Simulation summary

harmonic transition-state theory on optB88-vdW//rev-vdW-DF2 run on the reaction HCOOH* → HCO* + OH* on Ru(10-15) precovered with 8.9 CO per nm², 1.35 nm² cell (remark: the same calculation in rev-vdW-DF2 missed its lab check on clean surfaces' barriers; the layer rearranges into a higher form than its reference, and a lower one may exist; the barrier may be too high, as the path starts above the reactants' lowest state; the search may have missed a lower arrangement of the layer) finished: log10(kf/s⁻¹) at 200 °C = 1.1, log10(kf/s⁻¹) at 300 °C = 3.0, log10(kf/s⁻¹) at 400 °C = 4.3, log10(k_rev/s⁻¹) at 300 °C, per site at unit coverages = 1.3
harmonic transition-state theory on r²SCAN+rVV10//rev-vdW-DF2 run on conversion of surface-bound HCOOH to surface-bound COOH and one H adatom on Rh(211) with acac preadsorbed at an areal density of 1.7 nm⁻², 1.78 nm² cell, acac: acetylacetonate (remark: the same calculation in rev-vdW-DF2 missed its lab check on clean surfaces' barriers; no saddle, as the path falls straight to the products; the slab's lower magnetic state isn't used) finished: log10(kf/s⁻¹) at 200 °C = 12.4, log10(kf/s⁻¹) at 300 °C = 12.4, log10(kf/s⁻¹) at 400 °C = 12.4, log10(k_rev/s⁻¹) at 300 °C, per site at unit coverages = 3.2
harmonic transition-state theory on RPBE//rev-vdW-DF2 run on reaction Ru(C6H6)(chd)* → Ru(cyclo[CH2CHCHCHCHCH])(C6H6)* + H* on Al-terminated RuAl(100) precovered with 6.2 CH3 per nm², 1.61 nm² cell, chd: 1,3-cyclohexadiene (remark: may be too fast, as any rise to the separated fragments isn't counted; the reactant is unbound in this method, so this means little) finished: log10(kf/s⁻¹) at 200 °C = 3.5, log10(kf/s⁻¹) at 300 °C = 5.2, log10(kf/s⁻¹) at 400 °C = 6.3
harmonic transition-state theory on r²SCAN+rVV10//rev-vdW-DF2 run on reaction Ir(cod)(Cp)* → Ir(cyclo[CCH2CH2CHCHCH2CH2CH])(Cp)* + H* on Ir(211) precovered with 1.6 (Cp) per nm², 1.82 nm² cell, cod: 1,5-cyclooctadiene (remark: the same calculation in rev-vdW-DF2 missed its lab check on clean surfaces' barriers; an adsorbate's ring lies on the surface, and has nearly left its metal; the barrier may be far too high, as the path may not begin at the reactant's lowest pose; may be too fast, as any rise to the separated fragments isn't counted) finished: log10(kf/s⁻¹) at 200 °C = 6.5, log10(kf/s⁻¹) at 300 °C = 7.6, log10(kf/s⁻¹) at 400 °C = 8.4
harmonic transition-state theory on r²SCAN+rVV10//rev-vdW-DF2 run on reaction MoCp2Cl2* → MoCp2Cl* + Cl* on Mo(110) precovered with 11.4 Si per nm², supercell area of 1.75 nm² (remark: the same calculation in rev-vdW-DF2 missed its lab check on clean surfaces' barriers; the surface itself rearranges; may be too fast, as any rise to the separated fragments isn't counted) finished: log10(kf/s⁻¹) at 200 °C = 10.0, log10(kf/s⁻¹) at 300 °C = 10.6, log10(kf/s⁻¹) at 400 °C = 10.9